CuHg3Co4S8 (R-3m) by HSE06 (remark: doubtful: it includes the strain energy of another functional's geometry) -> energy of mixing ΔE_mix (reference states: HgCoS2 and CuCoS2, both in space group R-3m) 37.17 meV per atom